{"compound": "N₂H₄ on Ir(211) in the presence of preadsorbed EtCp (1.6 ligands/nm²)", "system": "cell cross-section 1.82 nm^2", "method": "rev-vdW-DF2", "d(N_ads–Ir_surf), shortest [Å]": 2.16, "max. N-H bond length (adsorbate) [Å]": 1.04, "intra-adsorbate N–N bond length [Å]": 1.47}